compound; space group; case; theory; remark; result
ZnTiSiO5; Cc; antimony-for-silicon substitution, sublattice concentration 1/4; LDA; -; "total spin magnetic moment of the cell 1 μB; highest spin magnetic moment among all atomic sites 0.201 μB"
Mg2Cd4S3Se3; P2/m; arsenic-for-selenium substitution (next to 2 Cd and 4 Mg), sublattice concentration 1/6; r²SCAN; doubtful; "total spin magnetic moment of the cell 0.334 μB; highest spin magnetic moment among all atomic sites 0.093 μB"
orthorhombic MgGeN2; Pna21; Cd substituting for Ge, 1 in 8; TM; -; "total spin magnetic moment of the cell 2 μB; highest spin magnetic moment among all atomic sites 0.360 μB"
In5GaP4Sb2; P3m1; neutral indium vacancy (site 5 of 5), simulation box of 36 atoms; HSEsol; doubtful; "total spin magnetic moment of the cell 0.500 μB; highest spin magnetic moment among all atomic sites 0.103 μB"
calcium metaniobate (CaNb2O6); C2/m; neutral calcium vacancy, simulation box of 36 atoms; BLYP; -; "total spin magnetic moment of the cell 1.999 μB; highest spin magnetic moment among all atomic sites 0.209 μB"
linzhiite (iron disilicide); -; cobalt-for-iron substitution, dopant: Co, 12.5%; PBEsol+SOC; doubtful; total spin magnetic moment of the cell 0.587 μB
Ga6N5P; R3; neutral nitrogen vacancy (site 3 of 3), simulation box of 24 atoms; GGA-PBEsol; doubtful; "total spin magnetic moment of the cell 0.125 μB; highest spin magnetic moment among all atomic sites 0.015 μB"
LiNbO2; P63/mmc; B substituting for O, 1 in 16; LDA; doubtful: the moment doesn't fit the electron count, so bands are partly filled on this k-mesh; "total spin magnetic moment of the cell 0.517 μB; highest spin magnetic moment among all atomic sites 0.070 μB"
Rb3LaCl6; R-3; Se substituting for Cl, 1 in 18; vdW-DF2; -; "total spin magnetic moment of the cell 1 μB; highest spin magnetic moment among all atomic sites 0.807 μB"
Na2ThP2; P-3m1; silicon-for-phosphorus substitution, sublattice concentration 1/18; r2SCAN+rVV10; -; "total spin magnetic moment of the cell 1 μB; highest spin magnetic moment among all atomic sites 0.359 μB"
Mg3MnO4; Pmmm; F substituting for O (site 1 of 3), 1 in 16; r²SCAN; doubtful; "total spin magnetic moment of the cell 0.001 μB; highest spin magnetic moment among all atomic sites 4.427 μB"
Cr4GeSe8; R-3m; manganese-for-chromium substitution (site 2 of 2), sublattice concentration 1/8; HSE; -; "total spin magnetic moment of the cell 21.53 μB; highest spin magnetic moment among all atomic sites 3.733 μB"
Cu3Au-type Mn3Ge; -; tin-for-manganese substitution, sublattice concentration 1/24; HSE; doubtful; total spin magnetic moment of the cell 87.03 μB
ZnSiO3; Ibam; Ni substituting for Si, 1 in 8; r²SCAN; -; "total spin magnetic moment of the cell 4 μB; highest spin magnetic moment among all atomic sites 2.080 μB"
barium bismuthate (BaBiO3); R3; tin-for-bismuth substitution (site 2 of 2), sublattice concentration 1/8; r2SCAN+D3(BJ)-ATM; -; "total spin magnetic moment of the cell 1 μB; highest spin magnetic moment among all atomic sites 0.145 μB"
zinc-blende ZnSe; F-43m; tin-for-selenium substitution, sublattice concentration 1/16; r²SCAN; -; "total spin magnetic moment of the cell 2 μB; highest spin magnetic moment among all atomic sites 0.399 μB"
RbSr2O6I; R-3; sulfur-for-iodine substitution, sublattice concentration 1/4; r²SCAN; -; "total spin magnetic moment of the cell 1 μB; highest spin magnetic moment among all atomic sites 0.154 μB"
InGa3N4; Pmm2; neutral nitrogen vacancy (next to 2 Ga and 2 In), simulation box of 32 atoms; LDA; doubtful; "total spin magnetic moment of the cell 0.041 μB; highest spin magnetic moment among all atomic sites 0.004 μB"
Na4UO5; I4/m; niobium-for-uranium substitution, sublattice concentration 1/4; TASK; -; "total spin magnetic moment of the cell 1 μB; highest spin magnetic moment among all atomic sites 0.205 μB"
Cs3RhF6; R-3; neutral interstitial rhodium, simulation box of 30 atoms; r²SCAN; -; "total spin magnetic moment of the cell 1 μB; highest spin magnetic moment among all atomic sites 0.970 μB"
Ti2Pt2InBi; Fdd2; iridium-for-platinum substitution, sublattice concentration 1/8; HSE; doubtful; "total spin magnetic moment of the cell 0.250 μB; highest spin magnetic moment among all atomic sites 0.043 μB"
antiferrodistortive strontium titanate; -; zinc-for-titanium substitution, sublattice concentration 1/8; r²SCAN; -; "total spin magnetic moment of the cell 2 μB; highest spin magnetic moment among all atomic sites 0.188 μB"
Cd2Zn3S5; Cm; neutral Cd vacancy (site 1 of 2), 30-atom cell; r2SCAN+D4; doubtful: the moment doesn't fit the electron count, so bands are partly filled on this k-mesh; "total spin magnetic moment of the cell 1.327 μB; highest spin magnetic moment among all atomic sites 0.213 μB"
Rh3Co4; R3m; ruthenium-for-cobalt substitution (site 3 of 4), dopant: Ru, 25%; GGA-PBEsol; doubtful: two programs disagree under PBEsol; total spin magnetic moment of the cell 4.855 μB
delafossite LaCuO2; R-3m; Fe substituting for Cu, 1 in 8; optPBE-vdW; -; "total spin magnetic moment of the cell 3.002 μB; highest spin magnetic moment among all atomic sites 2.865 μB"
cubic barium stannate; -; boron-for-tin substitution, sublattice concentration 1/8; PBEsol+D3(BJ); doubtful; "total spin magnetic moment of the cell 0.001 μB; highest spin magnetic moment among all atomic sites 0.000 μB"
BaCaHf2O6; Imm2; nitrogen-for-oxygen substitution (site 2 of 3), sublattice concentration 1/18; r²SCAN; -; "total spin magnetic moment of the cell 1 μB; highest spin magnetic moment among all atomic sites 0.703 μB"
Mg2CuAs2O8; P-1; neutral helium interstitial, simulation box of 26 atoms; r²SCAN; -; "total spin magnetic moment of the cell 2 μB; highest spin magnetic moment among all atomic sites 0.701 μB"
CdZn5Se6; C222; iron-for-zinc substitution (site 1 of 3), sublattice concentration 1/10; LDA; -; "total spin magnetic moment of the cell 4.028 μB; highest spin magnetic moment among all atomic sites 3.101 μB"
2H-molybdenum diselenide; -; vanadium-for-molybdenum substitution, dopant: V, 25%; PBEsol+SOC; doubtful: the moment doesn't fit the electron count, so bands are partly filled on this k-mesh; "total spin magnetic moment of the cell 0.748 μB; highest spin magnetic moment among all atomic sites 0.734 μB; magnitude of the largest atomic orbital magnetic moment 0.011 μB"
Y2I3; C2/m; Ti substituting for Y (9-fold site), 1 in 12; TASK; -; "total spin magnetic moment of the cell 1 μB; highest spin magnetic moment among all atomic sites 1.727 μB"
CoNi5; Amm2; Al substituting for Ni (site 5 of 5), 1 in 30; GGA-PBEsol; doubtful; total spin magnetic moment of the cell 27.52 μB